Hf2Cr3Mn (R-3m)
functional: hybrid DFT (HSE06)
density of states within about 0.2 eV of the Fermi energy: 0.396 states/eV per atom

MoAg$_{2}$Cu (I4/mmm)
functional: optB86b-vdW
density of states within about 0.2 eV of the Fermi energy: 1.087 states/eV per atom
mean Fermi velocity ⟨v$_{F}$⟩: 2.145 10⁵ m/s

Mo$_{2}$CuNi (Pmm2), at the lattice parameters of Mo$_{2}$IrNi
functional: r2SCAN+SOC
density of states within about 0.2 eV of the Fermi energy: 0.772 states/eV per atom
mean Fermi velocity ⟨v$_{F}$⟩: 3.159 10⁵ m/s

Co2HfSi2 (I4/mmm), -0.75% biaxial strain in the (100) plane
functional: hybrid DFT (HSE06)
density of states within about 0.2 eV of the Fermi energy: 0.284 states/eV per atom
elastic strain energy: 1.773 meV/atom
mean in-plane normal stress in the tension-positive convention: -3.009 GPa

Ti$_{2}$Pt$_{3}$ (I4/mmm)
functional: DFT (r2SCAN)
density of states within about 0.2 eV of the Fermi energy: 0.879 states/eV per atom
G$_{Hill}$: 75.57 GPa
Hill-averaged Young's modulus: 203.0 GPa
elastic stiffness coefficient c$_{11}$: 305.3 GPa
elastic stiffness coefficient c$_{12}$: 150.3 GPa
elastic stiffness coefficient c$_{13}$: 171.8 GPa

BaFeRhP2 (I-4m2), +1% uniaxial strain along [001]
functional: DFT (r2SCAN)
density of states within about 0.2 eV of the Fermi energy: 0.366 states/eV per atom

Lu$_{2}$CS (P6$_{3}$/mmc), at the lattice parameters of Sc$_{2}$CS
functional: mBEEF
density of states within about 0.2 eV of the Fermi energy: 0.042 states/eV per atom

RhSn2 (Fm-3m)
functional: DFT-LDA
density of states within about 0.2 eV of the Fermi energy: 0.374 states/eV per atom
mean Fermi velocity ⟨v$_{F}$⟩: 8.593 10⁵ m/s
G$_{Hill}$: 35.86 GPa
Hill-averaged Young's modulus: 98.13 GPa
elastic stiffness coefficient c$_{11}$: 177.1 GPa
elastic stiffness coefficient c$_{12}$: 97.44 GPa

Hf$_{2}$CSn MAX phase, sheared by +4.5% between the [1$\bar{1}$00] and [0001] axes
functional: hybrid DFT (HSE06)
density of states within about 0.2 eV of the Fermi energy: 0.291 states/eV per atom
elastic strain energy: 11.57 meV/atom
shear stress σ$_{s}$: 4.675 GPa

WAs2 (C2/m), +1.2% biaxial strain in the (010) plane
functional: DFT (r2SCAN)
density of states within about 0.2 eV of the Fermi energy: 0.366 states/eV per atom
elastic strain energy: 5.276 meV/atom
mean in-plane normal stress in the tension-positive convention: 3.995 GPa

Si$_{4}$C$_{3}$Ge (P$\bar{4}$3m)
functional: HSE12
density of states within about 0.2 eV of the Fermi energy: 0.034 states/eV per atom

WC-type MoP, sheared by +4.5% between the [0001] and [11$\bar{2}$0] axes
functional: DFT (PBEsol)
density of states within about 0.2 eV of the Fermi energy: 0.385 states/eV per atom
mean Fermi velocity ⟨v$_{F}$⟩: 6.251 10⁵ m/s
orientationally averaged unscreened plasma frequency: 5.519 eV
orientation-averaged ρλ product: 11.22 10⁻¹⁶ Ω m²
elastic strain energy: 16.11 meV/atom
shear stress σ$_{s}$: 8.137 GPa

Nb$_{4}$N$_{5}$ (I4/m)
functional: DFT (PBEsol)
density of states within about 0.2 eV of the Fermi energy: 0.209 states/eV per atom

PtH$_{2}$Br$_{2}$ (Cmmm)
functional: r2SCAN+D3(BJ)
density of states within about 0.2 eV of the Fermi energy: 0.136 states/eV per atom
G$_{Hill}$: 11.13 GPa
Hill-averaged Young's modulus: 28.89 GPa
isotropic Poisson ratio (VRH): 0.297

SrMgScPt$_{2}$ (I$\bar{4}$m2), at the lattice parameters of SrMgTiPt$_{2}$
functional: LDA+SOC
density of states within about 0.2 eV of the Fermi energy: 0.467 states/eV per atom

Na4In2PSb (Amm2), on the lattice of Na4Ag2PSb
functional: HSE12s
density of states within about 0.2 eV of the Fermi energy: 0.458 states/eV per atom

YZr2N3 (I4/mmm)
functional: MS0
density of states within about 0.2 eV of the Fermi energy: 0.257 states/eV per atom

Nb$_{2}$NiAl$_{3}$ (R$\bar{3}$m)
functional: DFT-LDA
density of states within about 0.2 eV of the Fermi energy: 0.620 states/eV per atom

GeSiCSn (P3m1), 15 GPa
functional: DFT-LDA
density of states within about 0.2 eV of the Fermi energy: 0.052 states/eV per atom

IrCo$_{4}$ (I4/m)
functional: DFT (r2SCAN)
density of states within about 0.2 eV of the Fermi energy: 0.750 states/eV per atom
spin polarisation of the electronic states near the Fermi level: -61.46 %
largest local spin magnetic moment μ$_{spin}$: 2.017 μB

Mg$_{4}$Pd$_{3}$In (P4/mmm)
functional: DFT-LDA
density of states within about 0.2 eV of the Fermi energy: 0.360 states/eV per atom

CdPbPAs (R3m)
functional: hybrid DFT (HSE06)
density of states within about 0.2 eV of the Fermi energy: 0.050 states/eV per atom

ScZrSnC (P$\bar{6}$m2)
functional: hybrid DFT (HSE06)
density of states within about 0.2 eV of the Fermi energy: 0.291 states/eV per atom

Ti3Co2Cu (P4/mmm), +3% biaxial strain in the (001) plane
functional: rMS-RPBEl
density of states within about 0.2 eV of the Fermi energy: 0.695 states/eV per atom
spin polarisation of the electronic states near the Fermi level: 31.93 %
largest local spin magnetic moment μ$_{spin}$: 1.394 μB

PbGe (Pmm2), at the lattice parameters of SnGe
functional: DFT (PBEsol)
density of states within about 0.2 eV of the Fermi energy: 0.193 states/eV per atom

HfPd$_{2}$P$_{2}$ (P$\bar{3}$m1)
functional: DFT (PBEsol)
density of states within about 0.2 eV of the Fermi energy: 0.606 states/eV per atom
G$_{Hill}$: 55.90 GPa
Hill-averaged Young's modulus: 150.8 GPa
elastic stiffness coefficient c$_{11}$: 233.9 GPa
elastic stiffness coefficient c$_{12}$: 119.9 GPa
elastic stiffness coefficient c$_{13}$: 143.3 GPa

Hf$_{2}$ZrSe$_{2}$Te$_{4}$ (P3m1), +1.6% strain along [11$\bar{2}$0], no Poisson relaxation
functional: r2SCAN+D3(BJ)
density of states within about 0.2 eV of the Fermi energy: 0.137 states/eV per atom
elastic strain energy: 2.147 meV/atom
uniaxial stress (tension positive): 1.482 GPa

WGe (P2$_{1}$3)
functional: HSEsol
density of states within about 0.2 eV of the Fermi energy: 0.454 states/eV per atom

WTaMoRu (P4mm)
functional: MS0
density of states within about 0.2 eV of the Fermi energy: 0.586 states/eV per atom
mean Fermi velocity ⟨v$_{F}$⟩: 4.069 10⁵ m/s

Sr$_{3}$Si$_{5}$ (P$\bar{6}$2m)
functional: DFT-LDA
density of states within about 0.2 eV of the Fermi energy: 0.381 states/eV per atom

Pt$_{3}$Au$_{2}$ (P$\bar{3}$m1)
functional: DFT (PBEsol)
density of states within about 0.2 eV of the Fermi energy: 0.964 states/eV per atom
G$_{Hill}$: 48.51 GPa
Hill-averaged Young's modulus: 136.3 GPa
elastic stiffness coefficient c$_{11}$: 361.3 GPa
elastic stiffness coefficient c$_{12}$: 200.1 GPa
elastic stiffness coefficient c$_{13}$: 178.3 GPa

PtNi$_{4}$ (I4/m), -3% axial strain in the [110] direction
functional: DFT (r2SCAN)
density of states within about 0.2 eV of the Fermi energy: 1.140 states/eV per atom
spin polarisation of the electronic states near the Fermi level: -73.50 %
largest local spin magnetic moment μ$_{spin}$: 0.835 μB
elastic strain energy: 7.392 meV/atom
uniaxial stress (tension positive): -6.760 GPa